| Crystal | Symmetry | Case | Functional | Mean strain normal to the load axis [%] |
|---|---|---|---|---|
| Co2RuNi2Al5 | P4mm, #99 | uniaxially strained by -3% along [001] | DFT (PBEsol) | 0.878 |
| alpha-SnO | P4/nmm | -2.4% uniaxial strain along [110] | r2SCAN+D3(BJ) | 0.393 |